Simulation summary

Q: What does DD-PBE0 on HSE06 geometries give for Tc_Si in elemental silicon-I (charge +1, spin 1, about Td symmetry, nucleus: Si with 4 Si at 2.35 to 2.37 Å, 3.89 Å from the atom with the most spin, mean of 12 alike) (remark: not fully relaxed; the isotropic part lacks core polarization)?
A: The isotropic ²⁹Si hyperfine coupling a is -10.3 MHz and the axial ²⁹Si hyperfine coupling b (A∥ = a + 2b) is -1.59 MHz.